cubic BAs [F4̄3m, cubic], interstitial silicon diffusion, path: the lowest for long-range travel, charge 0 by r2SCAN (remark: a rival form or path lies close; it may have changed its form; not checked against measurements) => lowest migration barrier over all orientations under +2% biaxial strain in the (001) plane 2.080 eV